popovite (Cu5O2(AsO4)2) / Boltzmann equation in r2SCAN+U (remark: without scattering by spins) / ratio of κph along the most conductive direction to that along the least conductive (300 K, Boltzmann equation, r²SCAN+U) 2.85 / smallest principal value of the lattice thermal conductivity tensor at 300 K from the Boltzmann transport equation with r²SCAN+U 1.52 W/m-K / directionally averaged κL at 300 K (BTE, r2SCAN+U) 2.91 W/m-K / mean phonon thermal conductivity κph at 300 K and 20 nm grain size calculated using r2SCAN with a Hubbard U correction 1.65 W/m-K
perovskite ErMnO3 / Boltzmann equation in r2SCAN+U (remark: without scattering by spins) / ratio of κph along the most conductive direction to that along the least conductive (300 K, Boltzmann equation, r²SCAN+U) 1.22 / smallest principal value of the lattice thermal conductivity tensor at 300 K from the Boltzmann transport equation with r²SCAN+U 4.54 W/m-K / mean phonon thermal conductivity κph at 300 K calculated using r2SCAN with a Hubbard U correction 5.06 W/m-K
rutile-type CoF2 / Boltzmann equation in r2SCAN+U (remark: without scattering by spins) / ratio of κph along the most conductive direction to that along the least conductive (300 K, Boltzmann equation, r²SCAN+U) 1.65 / smallest principal value of the lattice thermal conductivity tensor at 300 K from the Boltzmann transport equation with r²SCAN+U 8.56 W/m-K / mean phonon thermal conductivity κph at 300 K calculated using r2SCAN with a Hubbard U correction 10.42 W/m-K
tetragonal barium gadolinium copper oxide (Ba2GdCu3O6) (P4/mmm) / Boltzmann equation in r2SCAN+U (remark: without scattering by spins) / ratio of κph along the most conductive direction to that along the least conductive (300 K, Boltzmann equation, r²SCAN+U) 2.51 / smallest principal value of the lattice thermal conductivity tensor at 300 K from the Boltzmann transport equation with r²SCAN+U 2.04 W/m-K / mean phonon thermal conductivity κph at 300 K calculated using r2SCAN with a Hubbard U correction 4.10 W/m-K
monoclinic iron vanadium oxide (FeV2O6) (C2/c) / Boltzmann equation in r2SCAN+U (remark: without scattering by spins) / ratio of κph along the most conductive direction to that along the least conductive (300 K, Boltzmann equation, r²SCAN+U) 1.63 / smallest principal value of the lattice thermal conductivity tensor at 300 K from the Boltzmann transport equation with r²SCAN+U 1.95 W/m-K / directionally averaged κL at 300 K (BTE, r2SCAN+U) 2.37 W/m-K
CuMoO4-III (P-1) / Boltzmann equation in r2SCAN+U (remark: without scattering by spins) / ratio of κph along the most conductive direction to that along the least conductive (300 K, Boltzmann equation, r²SCAN+U) 3.66 / smallest principal value of the lattice thermal conductivity tensor at 300 K from the Boltzmann transport equation with r²SCAN+U 2.26 W/m-K / mean phonon thermal conductivity κph at 300 K calculated using r2SCAN with a Hubbard U correction 5.76 W/m-K
Mg6ZnMnO8 (P4/mmm) / Boltzmann equation in r2SCAN+U (remark: without scattering by spins) / ratio of κph along the most conductive direction to that along the least conductive (300 K, Boltzmann equation, r²SCAN+U) 1.02 / smallest principal value of the lattice thermal conductivity tensor at 300 K from the Boltzmann transport equation with r²SCAN+U 20.82 W/m-K / directionally averaged κL at 300 K (BTE, r2SCAN+U) 20.98 W/m-K / mean phonon thermal conductivity κph at 300 K and 20 nm grain size calculated using r2SCAN with a Hubbard U correction 6.02 W/m-K
FePO4·H2O (C2/c) / Boltzmann equation in r2SCAN+U (remark: without scattering by spins) / ratio of κph along the most conductive direction to that along the least conductive (300 K, Boltzmann equation, r²SCAN+U) 1.65 / smallest principal value of the lattice thermal conductivity tensor at 300 K from the Boltzmann transport equation with r²SCAN+U 4.17 W/m-K / mean phonon thermal conductivity κph at 300 K calculated using r2SCAN with a Hubbard U correction 5.81 W/m-K
tetragonal zirconium tungsten oxide (ZrWO4) (I41/amd) / Boltzmann equation in r2SCAN+U (remark: without scattering by spins) / ratio of κph along the most conductive direction to that along the least conductive (300 K, Boltzmann equation, r²SCAN+U) 1.02 / smallest principal value of the lattice thermal conductivity tensor at 300 K from the Boltzmann transport equation with r²SCAN+U 14.37 W/m-K / mean phonon thermal conductivity κph at 300 K calculated using r2SCAN with a Hubbard U correction 14.5 W/m-K
triclinic Fe5 O16 P4 (P-1) / Boltzmann equation in r2SCAN+U (remark: without scattering by spins) / ratio of κph along the most conductive direction to that along the least conductive (300 K, Boltzmann equation, r²SCAN+U) 1.66 / smallest principal value of the lattice thermal conductivity tensor at 300 K from the Boltzmann transport equation with r²SCAN+U 1.73 W/m-K / mean phonon thermal conductivity κph at 300 K calculated using r2SCAN with a Hubbard U correction 2.18 W/m-K
trigonal As2 Mn1 O6 (P-31m) / Boltzmann equation in r2SCAN+U (remark: without scattering by spins) / ratio of κph along the most conductive direction to that along the least conductive (300 K, Boltzmann equation, r²SCAN+U) 2.74 / smallest principal value of the lattice thermal conductivity tensor at 300 K from the Boltzmann transport equation with r²SCAN+U 6.67 W/m-K / mean phonon thermal conductivity κph at 300 K calculated using r2SCAN with a Hubbard U correction 14.4 W/m-K
monoclinic niobium vanadium oxide (NbV3O8) (Cm) / Boltzmann equation in r2SCAN+U (remark: without scattering by spins) / ratio of κph along the most conductive direction to that along the least conductive (300 K, Boltzmann equation, r²SCAN+U) 1.64 / smallest principal value of the lattice thermal conductivity tensor at 300 K from the Boltzmann transport equation with r²SCAN+U 5.24 W/m-K / directionally averaged κL at 300 K (BTE, r2SCAN+U) 6.49 W/m-K / mean phonon thermal conductivity κph at 300 K and 20 nm grain size calculated using r2SCAN with a Hubbard U correction 2.87 W/m-K
Hg2Mn3O8 (C2/m) / Boltzmann equation in r2SCAN+U (remark: without scattering by spins) / ratio of κph along the most conductive direction to that along the least conductive (300 K, Boltzmann equation, r²SCAN+U) 1.79 / lattice thermal conductivity κl along the lowest-conductivity direction, calculated with r²SCAN+U at 300 K 3.98 W/m-K / directionally averaged κL at 300 K (BTE, r2SCAN+U) 5.30 W/m-K